Simulation summary

Within HSE06, BiMn2SbO6 [Pnma] is found to have a redshift of the HSE06 gap Eg upon FM alignment of the moments of 0.43 eV and a HSE06 band gap Eg for ferromagnetic ordering of 1.80 eV. MnAsO3 [Pnma] was studied in HSE06, where its redshift of the HSE06 gap Eg upon FM alignment of the moments equals 0.36 eV and its HSE06 band gap Eg for ferromagnetic ordering equals 3.22 eV.